{"formula": "Y-Ir-Rh-Zn compound Y3Ir2RhZn3", "sg": "No. 189", "xc": "PET-OMAD-S (machine-learned potential)", "bulk modulus [GPa]": 115}
{"formula": "Au4InSb3 (gold indium antimonide)", "sg": "No. 8", "xc": "PET-OMat-S (machine-learned potential)", "bulk modulus [GPa]": 74}
{"formula": "Li2IrI5Br", "sg": "No. 8", "xc": "rVV10", "bulk modulus [GPa]": 19}
{"formula": "Co-Al compound Co3Al4", "sg": "No. 166", "xc": "GGA-PBEsol", "bulk modulus [GPa]": 159}
{"formula": "Cd3SnTe4 (cadmium tin telluride)", "sg": "No. 221", "xc": "MACE-MPA-0 (machine-learned potential)", "bulk modulus [GPa]": 42}
{"formula": "Sc2Ga4AlInO12", "sg": "No. 5", "xc": "MACE-MPA-0 (machine-learned potential)", "bulk modulus [GPa]": 149}
{"formula": "Ga5Al2N5As2", "sg": "No. 8", "xc": "PET-MAD-S 1.6 (machine-learned potential)", "bulk modulus [GPa]": 140}
{"formula": "Ru-Cu-Pt-Al compound Ru2Cu3Pt5Al4", "sg": "No. 38", "xc": "GGA-PBEsol", "bulk modulus [GPa]": 193}
{"formula": "Hg2ZnCd3S2Se4", "sg": "No. 1", "xc": "HSE", "bulk modulus [GPa]": 55}
{"formula": "Ta2CoIrGe2 (tantalum cobalt iridium germanide)", "sg": "No. 35", "xc": "MACE-MPA-0 (machine-learned potential)", "bulk modulus [GPa]": 153}
{"formula": "Ba3Sr3Ge2O2", "sg": "No. 166", "xc": "GGA-PBEsol", "bulk modulus [GPa]": 46}
{"formula": "Nb3SiN", "sg": "No. 63", "xc": "MACE-MPA-0 (machine-learned potential)", "bulk modulus [GPa]": 235}